Computed values

## hydroxylated α-cristobalite SiO2(101) with 4.9 single silanols per nm², reaction O-SiH2(NEt2)* + NH3 → O-SiH2(NH2)* + HNEt2 (co-reactant's ligand exchange; following O-H* + SiH2(NEt2)2 → O-SiH2(NEt2)* + HNEt2; the grafted Si is bonded to one O of the surface), 1.63 nm² cell
HSE06-D3(BJ)//r2SCAN+rVV10 results
remark: r2SCAN+rVV10 missed its lab check on barriers; a higher saddle may lie on the way; the saddle covers only part of the step
activation barrier (from the adsorbed state): 0.64 eV
transition-state energy (relative to the separated reactants): 0.09 eV
reverse barrier (from the adsorbed products): 0.51 eV
overall barrier (largest rise from any state to a later one, desorption included): 0.64 eV

## m-zirconia, oxygen divacancy, charge -1, spin 1/2, on the O site with 4 Zr at a mean 2.21 Å and the O site with 4 Zr at a mean 2.21 Å, about Ci symmetry, nucleus: Zr with 6 O at 2.05 to 2.29 Å, 3.36 Å from the atom with the most spin, mean of 2 alike
DD-PBE0 on HSE06 geometries results
net spin on the atom (in its Voronoi cell): 0.058 electrons

## amorphous In-Ga oxide (In:Ga = 1:2), O atom (bonded to 3 Ga; 2.49 Å from the defect) at an O vacancy holding one H (charge +1; as H on metal; the missing O was bonded to 4 Ga; nearest metals Ga at 1.8 Å, Ga at 2.0 Å, Ga at 2.2 Å, Ga at 2.2 Å and Ga at 3.3 Å)
HSE06 on r2SCAN geometries results
remark: such values missed their lab check; a learned potential made the glass
quadrupole coupling C_Q of ¹⁷O: 6.48 MHz

## gas-phase reaction SiH3(NMe2) → SiH2 + HNMe2
r2SCAN-D4//PBE0-D3(BJ) results
remark: not checked against measurements
reaction enthalpy at 298 K: 290.0 kJ/mol

## bare W(110), ordered monolayer of the alcohol C12H26O (R-OH → RO* + ½ H2, R = dodecyl), 4.04 molecules per nm², 2 per cell
rev-vdW-DF2 results
remark: this kind of calculation missed its lab check
monolayer thickness (from the uncoated surface's top atom to the molecules', not counting H): 12.6 Å

## gaseous Si(OMe)3(OAc), name: (acetato)trimethoxysilane
r2SCAN-D4//ωB97X-D3(BJ) results
remark: not checked against measurements; the ion is at best metastable
adiabatic electron affinity: -0.26 eV
anion vertical detachment energy: 1.85 eV

## orthorhombic nickel monosilicide [Pnma], self-supporting film (orientation (001), thickness 0.84 nm), 12 atomic layers, both faces Si-terminated and cut 0.59 Å above the next Ni layer
PBEsol on rescaled r2SCAN geometries results
remark: not checked against measurements
excess energy over the bulk crystal (0 K): 0.383 eV/atom
excess energy per nominal surface area (0 K): 2.17 J/m²

## TaO(OH)2–OTaO(OH)2 in aqueous solution, before any attack on the bond shown by the dash
B3LYP-D4/C-PCM results
Ta-O distance (bond to the leaving group): 1.925 Å

## monoclinic hafnium oxide, Hg on the Hf site, in its lowest form at each charge
DFT (r2SCAN) results
remark: the supercell may bias an open shell's anisotropy; not checked against measurements
slope of the formation energy with tensile biaxial strain in the (001) plane (charge -1, Fermi level at the valence band top): -188 meV/%
slope of the formation energy with tensile strain under uniaxial stress along [100] (charge -1, Fermi level at the valence band top): -89 meV/%

## Ti5Si3 [P63/mcm], interstitial Pt
RPBE on r2SCAN geometries results
remark: not checked against measurements; a lower electronic state may exist
solution energy (against bulk Pt): 0.23 eV

## interstitial F in a stack of monoclinic HfO2(010) between TiN(001) electrodes with 7.5 extra O per nm², 0.6 Å from the electrode's outer plane at interface 1, 9.4×10¹³ per cm²
DFT (r2SCAN) results
remark: one site in one model
number of Bader electrons that the electrode gains from the defect: -0.91
length of the F atom's shortest bond, to Ti: 2.04 Å
Bader charge of the F atom: -0.80 e

## product complex of the gas-phase reaction Al(CH3CH(CH3)O)(CH3)2 + SiH(NH2)3 → AlH(CH3CH(CH3)O)(CH3) + Si(CH3)(NH2)3, singlet; second reactant: a molecular model of a hydride on nitride; surface modeled: silicon nitride
ωB97M-V//ωB97X-D3(BJ) results
remark: not checked against measurements
enthalpy at 298 K relative to the separated reactants: -124.4 kJ/mol